DFT results

Q: What does r2SCAN+rVV10 give for a surface O atom (bonded to Mo of the adsorbate; 3.6 Å above the adsorbate-free surface's top heavy atom) beside reacted MoF6 (split into F5MoO (with O from the slab, on La) and F (on La)) on hexagonal La₂O₃ with a bare (0001) surface (surface coverage 0.83 nm⁻²) (remark: other products may be lower)?
A: The surface–adsorbate O–Mo bond length is 1.66 Å.